Computed values

TiCuAg2 (P4/nmm, no. 129); r2SCAN meta-GGA; E_form: -0.05 eV/atom
LaBiO3 (C2/m); r2SCAN meta-GGA; E_form: -2.50 eV/atom
TaRh3Pt4 (P4/mmm, no. 123), spin polarisation off; r2SCAN meta-GGA; E_form: -0.24 eV/atom
K4PbF6 (R-3c); r2SCAN+rVV10; E_form: -2.80 eV/atom
IrTa7Nb7ReO40 (P1); r2SCANh; E_form: -2.73 eV/atom
CaGeSiO5 (C2/c, no. 15); r2SCAN meta-GGA; E_form: -2.74 eV/atom
Ca7Nb2O12 (R32); MS2; E_form: -3.01 eV/atom
Sc2O3 (Pnma), no spin; r2SCAN meta-GGA; E_form: -3.75 eV/atom [expt.: Sc2O3 (Ia-3): formation enthalpy -1906.7 kJ/mol (298 K)]
SrSn2Bi (Cmcm, no. 63); r2SCAN+rVV10; E_form: -0.45 eV/atom
MgGaAlSi10O24 (P1, no. 1); GGA-PBEsol; E_form: -2.74 eV/atom
LiMgCuAl (Cm, no. 8); r2SCAN meta-GGA; E_form: -0.15 eV/atom
PtGaSi (F-43m); r2SCAN meta-GGA; E_form: -0.54 eV/atom